DFT results

[transition-state theory on HSE06-D3(BJ)//r2SCAN+rVV10 with a CCSD(T) cluster correction] amorphous SiO2 with 4.1 OH per nm², etch step (*O)2Si(OH)2 + HF(g) → (*O)SiF(OH)2 + *OH (HF breaking the Si-O back bond; once the site has reacted with 1 H2O), at the Si that starts bonded to O at 1.61, O at 1.63, O at 1.63 and O at 1.63 Å, whose 1.63 Å bond breaks, 1.45 nm² cell (remark: r2SCAN+rVV10 missed its lab check on barriers; one patch of a glass that a learned potential made; one site of one small amorphous model; the surface is metastable, as it has a lower form): log₁₀[r(1 Torr, 25 °C)/s⁻¹] for reaction from the gas phase (r per free site) = -13.6, log₁₀[r(1 Torr, 250 °C)/s⁻¹] for reaction from the gas phase (r per free site) = -6.9, log₁₀[r(1 Torr, 600 °C)/s⁻¹] for reaction from the gas phase (r per free site) = -3.3, log10 of the rate constant in s⁻¹ for reaction from the adsorbed state at 25 °C = -12.3, log10 of the rate constant in s⁻¹ for reaction from the adsorbed state at 250 °C = -1.9, log10 of the rate constant in s⁻¹ for reaction from the adsorbed state at 600 °C = 3.5
[LDA] wurtzite-type AlN with scandium substituted on 20.8% of the cation sites, no applied stress, one SQS realization with cell contents Al38Sc10N48, uniformly poled (one domain): piezoelectric charge constant d33 = 14.7 pm/V, piezoelectric charge constant d31 = -5.6 pm/V, piezoelectric charge constant d15 = -3.1 pm/V, substrate-clamped piezoelectric response d33,f along c = 8.88 pm/V
[PBEsol (partly with r2SCAN force constants) + T-matrix and Boltzmann transport] cubic aluminum arsenide, C-on-As substitution, net charge -1 per defect, number density 1 x 10^20/cm^3, scattering by free charge carriers excluded (remark: the same calculation in r2SCAN missed its lab check on dopants that give free carriers; the defect's scattering is probably a little low): avg. phonon-defect scattering rate (ΔIFC only, f = 0.5 THz) = 0.0049 ns⁻¹, avg. phonon-defect scattering rate (ΔIFC only, f = 1 THz) = 0.13 ns⁻¹, avg. phonon-defect scattering rate (ΔIFC only, f = 1.5 THz) = 1.2 ns⁻¹, avg. phonon-defect scattering rate (ΔIFC only, f = 2 THz) = 7.6 ns⁻¹, avg. phonon-defect scattering rate (ΔIFC only, f = 3 THz) = 88 ns⁻¹, avg. phonon-defect scattering rate (ΔIFC only, f = 4 THz) = 120 ns⁻¹
[HSE06 on r2SCAN geometries] amorphous InGaZnO4, In atom (bonded to 6 O at 2.07 to 2.42 Å), defect-free, quenched sample 1 (remark: such values missed their lab check, which had only other elements; a learned potential made the glass): ¹¹⁵In NQCC (C_Q) = 126 MHz